{"formula": "gaseous CoMe(CO)⁻", "case": "doublet, anion of: carbonyl(methyl)cobalt", "xc": "ωB97X-D3(BJ)", "shortest Co–C bond length (central atom to ligand) [Å]": 1.701, "longest center-to-ligand Co–C distance [Å]": 2.019, "carbon–cobalt–carbon angle [degrees]": 179}
{"formula": "gaseous CoEt(CO)3", "case": "name: tricarbonyl(ethyl)cobalt", "xc": "ωB97X-D3(BJ)", "shortest Co–C bond length (central atom to ligand) [Å]": 1.786, "longest center-to-ligand Co–C distance [Å]": 1.953, "smallest carbon–cobalt–carbon angle [degrees]": 90, "maximum C-Co-C angle [degrees]": 164}